Formula, Symmetry, Case, Theory, Remark, Result
potassium copper oxide (KCuO), Cmcm, -, N12, doubtful: it includes the strain energy of another functional's geometry, E_f -0.89 eV per atom
Al3N2P, Imm2, +0.8% biaxial strain in the (001) plane, GGA-PBEsol, -, calculated electronic band gap 0.00 eV
manganese platinum carbide (Mn3PtC), P-4m2, -, GGA-PBEsol, -, mean density of states in a window of roughly ±0.4 eV centred on E_F 0.734 states/eV per atom; Voigt–Reuss–Hill shear modulus 111.8 GPa; isotropic Young's modulus in the Voigt–Reuss–Hill (VRH) scheme 278.8 GPa; C11 382.8 GPa; C12 73.79 GPa; C13 92.23 GPa
LaLu4AgS8, R3m, -, HSE, -, cell volume per atom 25.7 A^3/atom
gallium aluminum nitride (GaAl2N3), I-4m2, -, GGA-PBEsol, -, cell volume per atom 10.8 A^3/atom
strontium bismuth tantalum oxide (Sr2BiTaO6), R-3, -, optB88-vdW, -, E_f -2.92 eV per atom
MnFe2Ni intermetallic, I4/mmm, +1% biaxial strain in the (001) plane, LDA, doubtful, mean density of states in a window of roughly ±0.2 eV centred on E_F 1.164 states/eV per atom; average band velocity magnitude at E_F 2.338 10⁵ m/s; spin polarization near the Fermi level -23.97 %; largest atomic spin magnetic moment 1.833 Bohr magnetons
BaLaAg2Zn2 intermetallic, P-3m1, -, HSE, -, cell volume per atom 27.0 A^3/atom
Mg3Zn2Sn intermetallic, P4/mmm, -, r2SCAN+rVV10, doubtful, mean density of states in a window of roughly ±0.4 eV centred on E_F 0.310 states/eV per atom
MgCdSTe, R3m, +2% biaxial strain in the (0001) plane, DD-r2SCANH, -, calculated electronic band gap 2.17 eV
Sn2PtS3Se3, Cm, at 2 GPa, r2SCAN+rVV10, -, cell volume per atom 21.9 A^3/atom
RhNiAs, F-43m, -, RPA@r2SCAN, doubtful: it includes the strain energy of another functional's geometry, E_f -0.28 eV per atom
ordered Hf0.25Zr0.75O2, I-42m, -, GGA-PBEsol, -, maximum phonon frequency at Γ (simulation cell) 694.3 cm-1; mixing enthalpy with respect to P42/nmc HfO2 and P42/nmc ZrO2 0.654 meV/atom
CaCu2Al intermetallic, R-3m, -, GGA-PBEsol, -, softest optical mode frequency at q = 0 (negative if unstable) 116.0 cm-1; basal-plane resistivity due to electron-phonon scattering at 300 K 5.201 μΩ-cm; phonon contribution to the c-axis resistivity at 300 K 20.55 μΩ-cm; λ_ep 0.300; mean free path of electrons at 300 K 14.84 nm
MgCd3SeTe3, Amm2, -, GGA-PBEsol, -, polycrystalline shear wave velocity 1.604 km/s; θ_D from elastic constants 168.6 K
indium bismuth telluride (InBiTe2), R3m, -, MACE-MPA-0 (machine-learned potential), -, bulk modulus K 26 GPa
Ba2InO3Br, P4/nmm, -2% biaxial strain in the (001) plane, r²SCAN, -, cell parameter a 4.175 Å; c-axis lattice parameter 16.01 Å; D_calc 6.157 g/cm3; average nearest-neighbor distance ⟨d_NN⟩ 2.428 Å; shortest bond length from In to its first coordination sphere 2.100 Å; longest In bond length in the first coordination shell 2.122 Å
magnesium molybdenum nitride (MgMoN2), P6_3/mmc, -0.8% uniaxial strain along [11-20], GGA-PBEsol, -, softest optical mode frequency at q = 0 (negative if unstable) 121.6 cm-1; mean κ_lat (T = 300 K) 57.95 W m⁻¹ K⁻¹; phonon thermal conductivity perpendicular to the c-axis at 300 K 72.17 W m⁻¹ K⁻¹; c-axis component of the lattice thermal conductivity tensor at 300 K 29.50 W m⁻¹ K⁻¹; isotropic average of the lattice thermal conductivity tensor at 300 K in the absence of isotopic disorder 71.74 W m⁻¹ K⁻¹
Na2Al2PoTe3, Fmm2, -, r²SCAN, -, effective mass of electrons 0.30 m_0
RhPdCuAl intermetallic, F-43m, at 12 GPa, LDA (VWN), -, mean density of states in a window of roughly ±0.2 eV centred on E_F 0.267 states/eV per atom; average band velocity magnitude at E_F 6.448 10⁵ m/s
Li2NaInCl6, R3, on the lattice of Li2AgInCl6, DD-r2SCANH, -, calculated electronic band gap 7.00 eV
SnGe4C, I-4m2, "+1.5% biaxial strain in the (001) plane, other dimensions held", GGA-PBEsol, "doubtful: the average over energy may be far from the value at the Fermi level itself, and can even change the other way", mean density of states in a window of roughly ±0.2 eV centred on E_F 0.252 states/eV per atom
Na2MgSiSe4, I-42m, -, N12, -, direction-averaged hole mass m_h (harmonic mean) 0.877 m_0; Voigt–Reuss–Hill shear modulus 13.93 GPa; isotropic Young's modulus in the Voigt–Reuss–Hill (VRH) scheme 36.01 GPa; C11 38.45 GPa; C12 24.43 GPa
BaCdIn3, I-4m2, -2% uniaxial strain along [100], r²SCAN, -, softest optical mode frequency at q = 0 (negative if unstable) 31.89 cm-1